bare TiC(100) slab, reaction Mo(CO)6 → Mo(CO)5* + CO*, 1.21 nm² of surface per supercell
functional: r2SCAN+rVV10
remark: the saddle may be that of another motion
Bader charge of the reacting Ti atom at the transition state: 1.75 e
Bader charge of the reacting Mo atom at the transition state: 1.30 e

bare TiN(100) slab, reaction MoCl5 → MoCl4* + Cl* at a full inhibitor layer of iodoethane (bound by EtI → C2H5* + I*; 1.7 per nm²), less one molecule per cell,, 1.78 nm² of surface per supercell
functional: r2SCAN+rVV10
remark: an unconfirmed saddle; its electronic state is in doubt; the inhibitors move aside, over an unknown barrier
Bader charge of the reacting Ti atom at the transition state: 1.94 e
Bader charge of the reacting Mo atom at the transition state: 1.39 e
Bader charge of the reacting Cl atom at the transition state: -0.65 e